scalar-relativistic r2SCAN predicts that a free pair of neutral rhodium and platinum atoms (unrestricted formalism, lowest electronic state obtained) has a net unpaired electron count at an internuclear distance of 1 Å of 3, a net unpaired electron count at an internuclear distance of 1.1 Å of 3, a net unpaired electron count at an internuclear distance of 1.2 Å of 3, a net unpaired electron count at an internuclear distance of 1.3 Å of 3, a net unpaired electron count at an internuclear distance of 1.4 Å of 3 and a net unpaired electron count at an internuclear distance of 1.5 Å of 3.
transition-state theory on r2SCAN+rVV10 predicts that the reaction MoOF4 → MoOF3* + F* (opening one of the surface's Si-O bonds) on a-SiO2 (4.1 OH/nm²) (lateral cell area 1.45 nm², under 10 Pa of gas) (remark: this method missed its lab check on sticking probabilities; one patch of a glass that a learned potential made; the slab has a lower form; with estimated vibrations) has a log10 of the frequency factor for reaction of the adsorbed molecule in s⁻¹ at 250 °C of 12.5 and a base-10 logarithm of the unimolecular rate constant from the adsorbed state in s⁻¹ at 250 °C of 5.2.